Simulation summary

WSi2 in I4/mmm, #139, Be interstitial; r²SCAN; Bader charge on Be 1.39 e; atomic magnetic moment of beryllium 0 μB; relaxation volume 9.2 Å3; minimum Be-Si distance 2.01 angstrom; minimum Be-W distance 2.50 angstrom
the aqueous cleavage of the Ge-O bond of Ge(OH)3-OSiH3 (a cluster model of SiGe's oxide) by acid hydrolysis with H3O⁺, 4 further explicit waters, etchant at 1 mol/L, associative path; ωB97M-V/SMD//B3LYP-D4 (remark: this method missed its lab check; probably too high, as the hydronium must stay beside the bond); ΔG of the reactant complex vs. separated reactants (25 °C) 24.4 kJ/mol; first transition-state free energy referenced to the reactants at infinite separation (germanium–oxygen bond formation, 25 °C) 41.4 kJ/mol; Gibbs free energy at 25 °C of adduct intermediate Int1 referenced to the infinitely separated reactants 40.8 kJ/mol; G(TS2) − G(separated reactants) for H transfer at 25 °C 49.7 kJ/mol; relative free energy at 25 °C of the adduct formed as the second intermediate, with the sum of the isolated reactants set to zero 45.7 kJ/mol; relative Gibbs energy of intermediate 3 (adduct, 25 °C, separated reactants = 0) 52.9 kJ/mol
gas-phase dissociation LaCl2(OSiMe3) → LaCl2 + OSiMe3; r2SCAN-D4//ωB97X-D3(BJ) (remark: not checked against measurements); BDE(0 K) 5.51 eV
Ge (Fd-3m) with Pb on 0.781% of the Ge sites (3.4×10²⁰ cm⁻³), periodic array of neutral dopants, at the undoped r2SCAN lattice, no spin-orbit coupling, conduction band edge taken at L; r²SCAN (remark: not checked against measurements); change in VBM energy due to doping, with the host atom cores as reference 0.024 eV; retained spectral weight at the valence band maximum (VBM) 98 %; fraction of the valence band edge state on lead 1.6 %; host-core-aligned shift of the conduction band minimum (CBM) with doping 0.002 eV; spectral weight retained by the conduction band edge 99 %; CBM weight on Pb 0.7 %
reaction HI* → H* + I* on Rh(111) precovered with 1.9 (MeCp) per nm², slab cell with a surface area of 1.57 nm²; harmonic transition-state theory on rev-vdW-DF2 (remark: this method missed its lab check on clean surfaces' barriers; the saddle is mainly another motion than the bond's breaking); log10 kb (s⁻¹ per site, unit coverages) at 300 °C -4.5
a single Au adatom at a close-packed step of Ir(100); transition-state theory on RPBE with r2SCAN+rVV10's prefactor (remark: the same calculation in r2SCAN+rVV10 missed its lab check on barriers); per-path rate constant for adatom hopping on the terrace at 25 °C 42000 s⁻¹; per-path rate constant for adatom hopping on the terrace at 100 °C 1.4e+06 s⁻¹; per-path rate constant for adatom hopping on the terrace at 250 °C 8.1e+07 s⁻¹; per-path rate constant for adatom hopping on the terrace at 400 °C 7.6e+08 s⁻¹
amorphous ternary oxide containing indium and gallium in a mole ratio of 3 to 1, O atom (bonded to 3 In; 2.05 Å from the defect) at an O vacancy holding two H (charge +2; as one H on metal and a hydroxyl; the missing O was bonded to 2 In and 2 Ga; nearest metals Ga at 1.8 Å, In at 2.4 Å, Ga at 2.4 Å, In at 2.4 Å and Ga at 3.4 Å); r²SCAN (remark: not checked against measurements; a learned potential made the glass; without the cell's charged background, about 0.2 eV higher per unit of positive charge; with the core hole its sign may differ); O 1s binding energy shift without final-state effects, relative to the O average in the defect-free film -0.05 eV; initial-state oxygen 1s core-electron binding energy minus that of the same atom without the defect 0.40 eV
AgCl(100), reaction Ag* + pyridine(g) → Ag(py)* (py = pyridine) at a top Ag atom (originally bonded to 4 Cl), 1.81 nm² cell; rev-vdW-DF2//r2SCAN+rVV10 (remark: not checked against measurements; the whole slab distorted, so it may not be the real surface); ΔE of ligand uptake -0.78 eV
wurtzite GaN in P63mc, B on Ga's site next to Cd on Ga's site, in its lowest form at each charge; HSE06 (remark: not checked against measurements); (0/1-) charge transition level above the VBM 0.64 eV; dε(0/-1)/dP, referenced to the VBM -4 meV/GPa; d[EC − ε(0/-1)]/dP 42 meV/GPa
amorphous In-Ga-Zn oxide (In:Ga:Zn = 2:1:2), In atom (bonded to 6 O at 2.12 to 2.35 Å), defect-free, quenched sample 6; r2SCAN with semicore states (remark: such values missed their lab check, which had only other elements; a learned potential made the glass); nuclear quadrupole interaction constant C_Q(¹¹⁵In) 101 MHz
theta-Al2O3 in C2/m, #12, Ga substituting for Al paired with Hf substituting for Al, charge 0, spin 1/2, on the Al site with 4 O at a mean 1.77 Å and the Al site with 6 O at a mean 1.93 Å, about C1 symmetry, nucleus: Ga with 4 O at 1.86 to 1.87 Å, part of the defect, 2.93 Å from the atom with the most spin; PBEsol on HSE06 geometries (remark: this charge is never the stable one; the isotropic part lacks core polarization); ⁶⁹Ga isotropic hyperfine coupling 752 MHz; ⁶⁹Ga anisotropic hyperfine parameter b (A∥ = a + 2b) 25.3 MHz
S-covered Ru(10-10) at a coverage of 8.7 S atoms/nm², starting from the clean surface, 0.92 nm² slab cell; r2SCAN+rVV10 (remark: from a provisional projection; r2SCAN+rVV10's magnetism here may be an artefact); average S–Ru ICOHP of added S bonded to 3 Ru -3.18 eV; ⟨ICOBI⟩(S–Ru), added S, CN_Ru = 3 0.55
wurtzite BeO, As interstitial, defects of charge +3, no scattering by free electrons or holes, mean over crystal directions; HSE06 (partly with r2SCAN force constants) + T-matrix and Boltzmann transport (remark: the same calculation in r2SCAN missed its lab check on dopants that give free carriers; the defect's scattering is probably a little low); defect concentration for a 10% reduction in lattice thermal conductivity at 300 K 2.5e+18 per cm³; defect concentration for a 50% reduction in lattice thermal conductivity at 300 K 2.7e+19 per cm³
gas-phase oxidative addition Cu(hfac) + NH3 → CuH(hfac)(NH2), hfac: hexafluoroacetylacetonate; ωB97M-V//ωB97X-D3(BJ) (remark: this method missed its lab check on transition metals' reaction enthalpies; a species has a lower, rearranged form; a species is a high-lying triplet, not what would really form); ΔrH(298 K) 215.3 kJ/mol; free enthalpy of reaction ΔrG at 100 °C and 1 bar 262.1 kJ/mol; free enthalpy of reaction ΔrG at 200 °C and 1 bar 274.8 kJ/mol; free enthalpy of reaction ΔrG at 300 °C and 1 bar 287.2 kJ/mol; free enthalpy of reaction ΔrG at 400 °C and 1 bar 299.3 kJ/mol
Ge(001)-(2×1):H surface, apart from the reacting sites, reaction PCl3(g) → PCl2* + Cl* (dissociative adsorption) at the two atoms of one dimer (bare Ge and bare Ge), in-plane supercell area 2.56 nm²; RPBE//r2SCAN+rVV10 (remark: r2SCAN+rVV10 missed its lab check on barriers; a higher saddle may lie on the way); Ea from the adsorbed state 0.38 eV; transition state energy with respect to the isolated reactants 0.45 eV; backward reaction barrier 1.62 eV; overall activation energy, largest rise from any state to a later one 0.45 eV
OH-terminated m-HfO2(-111) (terminal OH: 2.3 nm⁻², bridging OH: 2.3 nm⁻²), surface O atom (bonded to 3 Hf, and to Mo of the adsorbate; 1.6 Å below the adsorbate-free surface's top heavy atom) beside the adsorbed product of the step O-H* + O-MoO2Cl* → (O)2MoO2* + HCl (earlier: MoO2Cl2 binds at O-H and loses Cl as HCl), coverage 0.76 × 10¹⁴ cm⁻²; PBEsol ΔSCF on r2SCAN+rVV10 geometries (remark: its lab check passed, but had no case like this; the product may have lower forms); BE(O 1s) relative to E_vac of the surface prior to adsorption (single-line experimental calibration) 534.86 eV; oxygen 1s core-electron binding energy shift (ΔCEBE) from the same level in the substrate -0.49 eV
w-Al0.67Sc0.33N(0001) capacitor with IrO2-terminated SrIrO3(001) electrodes under short-circuit boundary conditions, 8 cation planes thick, ordered alloy with zigzag chains of the rarer cation, cubic perovskite SrIrO3 strained to fit the film, single domain, polarity named as it started, planes counted from the interface that the polarization points away from; r2SCAN+rVV10 (remark: not checked against measurements; the electrode is strained by up to 5.1%; the film didn't stay uniform, so its phase and any polarization are only the starting ones; an electrode reconstructed; an interface reacted); polar cation–anion offset (out of plane, cation plane no. 1) 0.71 angstrom; polar cation–anion offset (out of plane, cation plane no. 2) 0.47 angstrom; polar cation–anion offset (out of plane, cation plane no. 3) 0.47 angstrom; polar cation–anion offset (out of plane, cation plane no. 4) 0.47 angstrom; polar cation–anion offset (out of plane, cation plane no. 5) 0.47 angstrom; polar cation–anion offset (out of plane, cation plane no. 6) 0.48 angstrom
gas-phase silylation YCp3 + SiH4 → Y(SiH3)Cp2 + CpH; ωB97X-D3(BJ); entropy of activation at 298 K and 1 bar (singlet pathway, from separated reactants) -139.7 J/(mol K); change in zero-point energy on going from the free reactants to the singlet transition state 2.0 kJ/mol
ordered AlSb0.75As0.25 in P-43m, #215, I substituting for As, ordered phase of the alloy; HSE06; nearest-neighbour I–Al distance, charge state +1 2.85 angstrom; off-center displacement of I (charge state +1) 0.07 angstrom; nearest-neighbour I–Al distance, charge state 0 2.84 angstrom; off-center displacement of I (charge state 0) 0.08 angstrom
gas-phase conversion of SiF(OCH3)3 to SiF2(OCH3)2 via protonolysis by HF with release of CH3OH; ωB97X-D3(BJ); length of the reacting Si–O bond in the first reactant 1.62 angstrom; Mayer bond order of the reacting Si-O bond in the first reactant 1.24; atomic charge of Si in the first reactant from Hirshfeld population analysis 0.57 e; R_H–F (reacting bond in reactant 2) 0.93 angstrom; BO_Mayer(H–F) of the reacting bond in reactant 2 0.97
surface step Al(C2H5)3(ads) → Al(C2H5)2(ads) + C2H5(ads) on Al/Sc-terminated Al3Sc(111) with a preadsorbed N(CH3)2 coverage of 3.4 nm⁻², slab cell with a surface area of 1.16 nm²; harmonic transition-state theory on rev-vdW-DF2 (remark: this method missed its lab check on clean surfaces' barriers; the layer rearranges into a higher form than its reference, and a lower one may exist; may be too fast, as any rise to the separated fragments isn't counted); log10 kf(200 °C) in s⁻¹ 1.5; log10 kf(300 °C) in s⁻¹ 2.9; log10 kf(400 °C) in s⁻¹ 3.9
thermal ALD of NiSi on Ni/Si-terminated NiSi(111) using Ni(acac)2 followed by Si3H8, doses: 10 Pa for 2 s then 100 Pa for 10 s, with 5 s purges, acac: acetylacetonate; a mean-field microkinetic model on r2SCAN+rVV10//rev-vdW-DF2 (worse than guessing on published processes) (remark: this model missed its lab check; growth from the precursor alone may be false; the model has no sink for the precursor's carbon, so any that stays limits growth; saturation is unsure, as dense layers rebuild the surface; no growth of NiSi, with solid SiO2 favoured; that may be false, as this functional puts deposition too far uphill; not yet steady); net per-cycle Ni growth at 100 °C 0.00 atoms/nm²; net per-cycle Si growth at 100 °C 0.00 atoms/nm²
alpha-quartz GeO2 in P3121, #152, vanadium interstitial, lowest-energy structure on the migration pathway; DD-r2SCAN (remark: a rival form or path lies close; not checked against measurements); relaxation volume at charge +2, Fermi level at the top of the valence band 11.9 Å3; relaxation volume at charge +2, Fermi level at the bottom of the conduction band 27.1 Å3
O_i point defect near the interface of a-ZrO2 on a-SiO2, 0.6 Å from interface 1 in a-ZrO2, bonded to 2 O for q = +2 and to 2 Si + 1 Zr for q = -2; HSE06 (remark: one site in one model; a metastable level; includes a wider rearrangement of the stack; the defect moves or rebonds away from this site; not converged with the cell's size; its depth differs with its charge; this method missed its lab check; includes rebonding); configuration coordinate displacement ΔQ for the 0/-1 transition 21.8 amu^½ Å